First-principles data

Zr₂TaSe₆ in C2/m, No. 12
functional: r2SCAN+rVV10
average net Bader charge per Zr atom: 1.97 e
average net Bader charge per Ta atom: 1.83 e
average net Bader charge per Se atom: -0.96 e

Li3AgCl4 in Pmn21
functional: r2SCAN
average net Bader charge per Li atom: 0.90 e
average net Bader charge per Ag atom: 0.58 e
average net Bader charge per Cl atom: -0.82 e

KHg in P-1
functional: r2SCAN
average net Bader charge per K atom: 0.71 e
average net Bader charge per Hg atom: -0.71 e

C₉H₉F₃N₄O₄ in P1̄, No. 2
functional: r2SCAN+rVV10
average net Bader charge per C atom: 1.14 e
average net Bader charge per H atom: 0.21 e
average net Bader charge per O atom: -1.23 e
average net Bader charge per N atom: -1.31 e
average net Bader charge per F atom: -0.67 e

CsAlThS4 in P21/m
functional: r2SCAN+rVV10
average net Bader charge per Cs atom: 0.84 e
average net Bader charge per Al atom: 2.34 e
average net Bader charge per Th atom: 2.40 e
average net Bader charge per S atom: -1.40 e

Sr₂CaBi₂ in P3̄m1, No. 164
functional: r2SCAN+rVV10
average net Bader charge per Sr atom: 1.34 e
average net Bader charge per Ca atom: 1.39 e
average net Bader charge per Bi atom: -2.04 e

Na2Mg3SnAs4 in Cm
functional: r2SCAN+rVV10
average net Bader charge per Na atom: 0.85 e
average net Bader charge per Mg atom: 1.59 e
average net Bader charge per Sn atom: 0.70 e
average net Bader charge per As atom: -1.79 e

In₄GaSn₅ in Cmmm, No. 65
functional: r2SCAN
average net Bader charge per In atom: 0.12 e
average net Bader charge per Ga atom: -0.06 e
average net Bader charge per Sn atom: -0.08 e

Tl₄Br₃F₂ in C2/m, No. 12
functional: r2SCAN+rVV10
average net Bader charge per Tl atom: 0.80 e
average net Bader charge per Br atom: -0.55 e
average net Bader charge per F atom: -0.78 e

Fr3Ag2Br7 in I4/mmm
functional: r2SCAN+rVV10
average net Bader charge per Fr atom: 0.86 e
average net Bader charge per Ag atom: 0.65 e
average net Bader charge per Br atom: -0.55 e

LaAuSn in F4̄3m, No. 216
functional: r2SCAN
average net Bader charge per La atom: 1.59 e
average net Bader charge per Au atom: -1.29 e
average net Bader charge per Sn atom: -0.31 e

Sr₆SbAs₂I₃ in C2/m, No. 12
functional: r2SCAN+rVV10
average net Bader charge per Sr atom: 1.44 e
average net Bader charge per Sb atom: -1.99 e
average net Bader charge per As atom: -2.03 e
average net Bader charge per I atom: -0.87 e

Sr2AuAl4Si3 in P-4m2
functional: r2SCAN
average net Bader charge per Sr atom: 1.37 e
average net Bader charge per Au atom: -2.18 e
average net Bader charge per Al atom: 1.49 e
average net Bader charge per Si atom: -2.18 e

C₆H₈CdN₁₀S₂ in P2₁/c, No. 14
functional: r2SCAN+rVV10
average net Bader charge per Cd atom: 1.28 e
average net Bader charge per C atom: 0.88 e
average net Bader charge per N atom: -0.94 e
average net Bader charge per H atom: 0.31 e
average net Bader charge per S atom: 0.19 e

MgInAlO₄ in P4₁22, No. 91
functional: r2SCAN
average net Bader charge per Mg atom: 1.75 e
average net Bader charge per In atom: 1.93 e
average net Bader charge per Al atom: 2.58 e
average net Bader charge per O atom: -1.56 e

Sr₂LaNi₄Ga₂ in C2/m, No. 12
functional: r2SCAN
average net Bader charge per Sr atom: 1.24 e
average net Bader charge per La atom: 1.38 e
average net Bader charge per Ni atom: -0.79 e
average net Bader charge per Ga atom: -0.35 e